diamond cubic Si (space group Fd-3m), C_Si–N_i complex, charge 0, spin 1/2, about C1 symmetry, nucleus: Si with 1 N at 1.79 Å and 3 Si at 2.33 to 2.45 Å, 3.05 Å from the atom with the most spin by DFT-HSE06 (remark: the isotropic part lacks core polarization) → ²⁹Si A-tensor principal component of least magnitude -50.5 MHz, intermediate-magnitude principal value of the ²⁹Si hyperfine tensor -51.3 MHz, largest-magnitude principal component of A(²⁹Si) -56.1 MHz